| compound | space group | case | method | remark | surface energy per unit area [J m-2] |
|---|---|---|---|---|---|
| Cu2AlTeSe2 | Cmc21 | (100) surface, 11.8 Å film | WC | doubtful: it includes the strain energy of another functional's geometry | 0.39 |
| tetragonal RhBi₄ | P4/nbm | (110) face, thickness t = 13.3 Å | DFT-r2SCAN | - | 0.44 |
| tetragonal MgHfZrPd | P4mm | (110) face, thickness t = 11.5 Å | DFT-HSE06 | doubtful: it includes the strain energy of another functional's geometry | 1.64 |
| tetragonal MgMo₂Si₂ | P4/mbm | (100) face, thickness t = 13.2 Å | DFT-HSE06 | doubtful: it includes the strain energy of another functional's geometry | 2.82 |
| orthorhombic Rb₂Ni₃S₄ | Fmmm | (110) face, thickness t = 10.0 Å | MACE-MPA-0 (machine-learned potential) | - | 0.70 |
| tetragonal magnesium tin nitride (MgSnN₂) | I4̄2d | (110) face, thickness t = 5.1 Å | DFT-r2SCAN | - | 1.84 |
| tetragonal FeCu₈ | I4/mmm | (001) face, thickness t = 7.1 Å | EAM (force field) | not the ground state | 1.55 |
| MgZn2S3 | Cmc21 | (100) surface, 11.6 Å film | MACE-MPA-0 (machine-learned potential) | - | 0.35 |
| rhombohedral Ti₂GaC | R3m | (112̄0) face, thickness t = 7.6 Å | r2SCAN+SOC | doubtful: it includes the strain energy of another functional's geometry | 2.44 |
| La3MnGa3Ge2 | P-62m | (10-10) surface, 18.7 Å film | DFT-PBEsol | not the ground state | 1.06 |
| Pb2SSe | I41/amd | (101) surface, 10.7 Å film | DFT (LDA) | doubtful: it includes the strain energy of another functional's geometry | 0.39 |
| monoclinic RbInP | C2/m | (010) face, thickness t = 4.2 Å | DFT-PBEsol | - | 0.47 |